Simulation summary

compound	symmetry	case	theory	remark	result
(0001)-oriented hcp Ag surface	P6_3/mmc, no. 194	7.2 Å thick layer	DFT-r2SCAN	doubtful	density of states within about 0.2 eV of the Fermi level 0.292 states/eV per atom
NbTiO4	Cmmm	-	DFT-PBE	-	density of states within about 0.2 eV of the Fermi level 0.596 states/eV per atom
LaCoAl4	Pmma	(001) surface, 6.9 Å film	DFT-PBEsol	-	density of states within about 0.2 eV of the Fermi level 0.897 states/eV per atom
TaAl	P4/mmm	(110) surface, 11.9 Å film	DFT-PBE	-	density of states within about 0.2 eV of the Fermi level 0.551 states/eV per atom
hcp La	P6_3/mmc, no. 194	-	WC	-	density of states within about 0.2 eV of the Fermi level 1.838 states/eV per atom; mean Fermi velocity 3.569 10⁵ m/s
(11-20)-oriented hexagonal Y2Sc2Si3 surface	P-6m2, no. 187	11.8 Å thick layer	DFT-PBE	-	density of states within about 0.2 eV of the Fermi level 0.663 states/eV per atom
HfZrVTe6	Cm	sheet, 1 layer	PBE+D3(BJ)	-	density of states within about 0.2 eV of the Fermi level 0.551 states/eV per atom; spin polarisation near the Fermi level 55.50 %; largest spin moment on one atom 1.546 μB
(11-20)-oriented θ-TaN surface	-	7.3 Å thick layer	DFT-r2SCAN	-	density of states within about 0.2 eV of the Fermi level 0.494 states/eV per atom
MnFeGaBi	Pmn21	(100) surface, 8.2 Å film	DFT-PBEsol	-	density of states within about 0.2 eV of the Fermi level 0.673 states/eV per atom; spin polarisation near the Fermi level -12.95 %; largest spin moment on one atom 3.325 μB
NbC	-	slab cut parallel to the (001) plane, thickness ≈ 11 Å, Hf substituted for the outermost Nb	DFT-PBE	-	density of states within about 0.2 eV of the Fermi level 0.315 states/eV per atom
(001)-oriented tetragonal LiNiO2 surface	I4_1/amd, no. 141	6.3 Å thick layer	DFT-PBE	-	density of states within about 0.2 eV of the Fermi level 0.529 states/eV per atom
(100)-oriented tetragonal AuTlSe2 surface	I-4m2, no. 119	3.7 Å thick layer	r2SCAN+rVV10	-	density of states within about 0.2 eV of the Fermi level 1.040 states/eV per atom